formula  symmetry  system  method  remark  ²⁷Al Fermi contact coupling A_iso [MHz]  axial hyperfine coupling constant b of ²⁷Al with A∥ = a + 2b [MHz]
aluminum nitride (AlN)  -  hydrogen in an interstitial position adjacent to interstitial nitrogen, charge +1, spin 1/2, about C1 symmetry, nucleus: Al with 4 N at 1.83 to 1.90 Å, 2.66 Å from the atom with the most spin  r²SCAN on HSE06 geometries  the isotropic part lacks core polarization  41.3  5.57
alpha-Al2O3  R-3c  N on O's site next to N on O's site, charge +1, spin 1/2, about C1 symmetry, nucleus: Al with 5 O at 1.85 to 1.97 Å and 1 N at 2.04 Å, 2.04 Å from the atom with the most spin  PBEsol on HSE06 geometries  the isotropic part lacks core polarization  -7.05  1.48